Calculated properties

Calculations on BiS$_3$SnTl in No. 11 with r²SCAN+rVV10 yield an electric field gradient V$_{zz}$ at Sn of -14.8 ×10²¹ V/m² and a (V$_{xx}$ − V$_{yy}$)/V$_{zz}$ at the Sn site of 0.23.
With r²SCAN+rVV10, we obtain for MnTe$_6$Tl$_2$Zr$_2$ in No. 12 an electric field gradient V$_{zz}$ at Tl of -6.00 ×10²¹ V/m², a (V$_{xx}$ − V$_{yy}$)/V$_{zz}$ at the Tl site of 0.70, an electric field gradient V$_{zz}$ at Mn of -1.00 ×10²¹ V/m², a (V$_{xx}$ − V$_{yy}$)/V$_{zz}$ at the Mn site of 0.57, a Mn quadrupolar coupling magnitude of 8.00 MHz and a maximum manganese nuclear quadrupole resonance (NQR) frequency of 2.27 MHz.
With r2SCAN, we obtain for InNaO$_{12}$S$_3$Zn in No. 161 an electric field gradient V$_{zz}$ at Na of -0.85 ×10²¹ V/m², a (V$_{xx}$ − V$_{yy}$)/V$_{zz}$ at the Na site of 0.00, a Na quadrupolar coupling magnitude of 2.14 MHz, a maximum sodium nuclear quadrupole resonance (NQR) frequency of 1.07 MHz, an electric field gradient V$_{zz}$ at Zn of -0.135 ×10²¹ V/m² and a (V$_{xx}$ − V$_{yy}$)/V$_{zz}$ at the Zn site of 0.00.
Calculations on D023 Al$_3$Ti in No. 139 with r2SCAN yield an electric field gradient V$_{zz}$ at Ti of -1.02 ×10²¹ V/m², a (V$_{xx}$ − V$_{yy}$)/V$_{zz}$ at the Ti site of 0.00, a Ti quadrupolar coupling magnitude of 6.09 MHz and a maximum titanium nuclear quadrupole resonance (NQR) frequency of 1.30 MHz.
Calculations on La4Ga2C in I4/mmm with r2SCAN yield an electric field gradient V$_{zz}$ at Ga of 7.06 ×10²¹ V/m², a (V$_{xx}$ − V$_{yy}$)/V$_{zz}$ at the Ga site of 0.00, a Ga quadrupolar coupling magnitude of 29.2 MHz, a maximum gallium nuclear quadrupole resonance (NQR) frequency of 14.6 MHz, an electric field gradient V$_{zz}$ at C of 0.18 ×10²¹ V/m² and a (V$_{xx}$ − V$_{yy}$)/V$_{zz}$ at the C site of 0.00.
Calculations on In$_5$RuY in No. 123 with r2SCAN yield an electric field gradient V$_{zz}$ at Y of -1.19 ×10²¹ V/m², a (V$_{xx}$ − V$_{yy}$)/V$_{zz}$ at the Y site of 0.00, an electric field gradient V$_{zz}$ at Ru of 1.15 ×10²¹ V/m², a (V$_{xx}$ − V$_{yy}$)/V$_{zz}$ at the Ru site of 0.00, a Ru quadrupolar coupling magnitude of 12.8 MHz and a maximum ruthenium nuclear quadrupole resonance (NQR) frequency of 3.83 MHz.
Calculations on NTiZnZr$_2$ in No. 123 with r2SCAN yield an electric field gradient V$_{zz}$ at N of -1.80 ×10²¹ V/m², a (V$_{xx}$ − V$_{yy}$)/V$_{zz}$ at the N site of 0.00, a N quadrupolar coupling magnitude of 0.892 MHz and a maximum nitrogen nuclear quadrupole resonance (NQR) frequency of 0.669 MHz.
Calculations on Bi$_2$RuSc$_3$Y$_3$ in No. 189 with r²SCAN+rVV10 yield an electric field gradient V$_{zz}$ at Ru of 7.23 ×10²¹ V/m², a (V$_{xx}$ − V$_{yy}$)/V$_{zz}$ at the Ru site of 0.00, a Ru quadrupolar coupling magnitude of 80.4 MHz, a maximum ruthenium nuclear quadrupole resonance (NQR) frequency of 24.1 MHz, an electric field gradient V$_{zz}$ at Bi of -11.0 ×10²¹ V/m² and a (V$_{xx}$ − V$_{yy}$)/V$_{zz}$ at the Bi site of 0.00.
Calculations on Li4OCl2 in I4/mmm with r2SCAN yield an electric field gradient V$_{zz}$ at O of 0.144 ×10²¹ V/m², a (V$_{xx}$ − V$_{yy}$)/V$_{zz}$ at the O site of 0.00, an O quadrupolar coupling magnitude of 0.089 MHz, a maximum oxygen nuclear quadrupole resonance (NQR) frequency of 0.027 MHz, an electric field gradient V$_{zz}$ at Cl of 0.052 ×10²¹ V/m² and a (V$_{xx}$ − V$_{yy}$)/V$_{zz}$ at the Cl site of 0.00.
With r2SCAN, we obtain for CuSeO4 in P21/m an electric field gradient V$_{zz}$ at Cu of -17.4 ×10²¹ V/m², a (V$_{xx}$ − V$_{yy}$)/V$_{zz}$ at the Cu site of 0.32, a Cu quadrupolar coupling magnitude of 92.8 MHz, a maximum copper nuclear quadrupole resonance (NQR) frequency of 47.2 MHz, an electric field gradient V$_{zz}$ at Se of -5.43 ×10²¹ V/m² and a (V$_{xx}$ − V$_{yy}$)/V$_{zz}$ at the Se site of 0.50.
Calculations on AgCu$_7$F$_{12}$ in No. 148 with r²SCAN+U yield an electric field gradient V$_{zz}$ at Ag of 6.03 ×10²¹ V/m² and a (V$_{xx}$ − V$_{yy}$)/V$_{zz}$ at the Ag site of 0.00.
With r2SCAN, we obtain for Ca$_3$Cu$_2$Pd$_7$ in No. 166 an electric field gradient V$_{zz}$ at Cu of -4.53 ×10²¹ V/m², a (V$_{xx}$ − V$_{yy}$)/V$_{zz}$ at the Cu site of 0.00, a Cu quadrupolar coupling magnitude of 24.1 MHz and a maximum copper nuclear quadrupole resonance (NQR) frequency of 12.1 MHz.
With r2SCAN, we obtain for AlNi$_6$Sc$_{12}$ in No. 204 an electric field gradient V$_{zz}$ at Sc of -1.45 ×10²¹ V/m², a (V$_{xx}$ − V$_{yy}$)/V$_{zz}$ at the Sc site of 0.89, a Sc quadrupolar coupling magnitude of 7.71 MHz, a maximum scandium nuclear quadrupole resonance (NQR) frequency of 1.51 MHz, an electric field gradient V$_{zz}$ at Ni of -6.97 ×10²¹ V/m² and a (V$_{xx}$ − V$_{yy}$)/V$_{zz}$ at the Ni site of 0.80.
With r2SCAN, we obtain for Cs$_2$F$_6$NaNb in No. 225 an electric field gradient V$_{zz}$ at Cs of 1.77 ×10²¹ V/m², a (V$_{xx}$ − V$_{yy}$)/V$_{zz}$ at the Cs site of 0.00, a Cs quadrupolar coupling magnitude of 0.147 MHz, a maximum cesium nuclear quadrupole resonance (NQR) frequency of 0.031 MHz, an electric field gradient V$_{zz}$ at Na of -0.24 ×10²¹ V/m² and a (V$_{xx}$ − V$_{yy}$)/V$_{zz}$ at the Na site of 0.00.
With r²SCAN+U, we obtain for LiCo2O4 in P2/m an electric field gradient V$_{zz}$ at Li of 0.053 ×10²¹ V/m², a (V$_{xx}$ − V$_{yy}$)/V$_{zz}$ at the Li site of 0.53, a Li quadrupolar coupling magnitude of 0.052 MHz and a maximum lithium nuclear quadrupole resonance (NQR) frequency of 0.027 MHz.
Calculations on B$_6$Co$_{20}$W$_3$ in No. 225 with r2SCAN yield an electric field gradient V$_{zz}$ at B of 0.36 ×10²¹ V/m², a (V$_{xx}$ − V$_{yy}$)/V$_{zz}$ at the B site of 0.00, a B quadrupolar coupling magnitude of 0.352 MHz and a maximum boron nuclear quadrupole resonance (NQR) frequency of 0.176 MHz.